{"compound": "polar orthorhombic hafnium dioxide", "space_group": "Pca2₁, #29", "system": "nearest-neighbor Sr_Hf–F_O pair, charge 0, spin 1/2, on the O site with 3 Hf at a mean 2.10 Å, about C1 symmetry, nucleus: F with 2 Hf at 2.09 to 2.18 Å and 1 Sr at 2.44 Å, part of the defect, 3.4 Å from the atom with the most spin", "method": "r2SCAN on HSE06 geometries", "remark": "this charge is never the stable one; the electron may be partly the host's own", "N↑ − N↓ in the atom's Voronoi cell [electrons]": 0.000}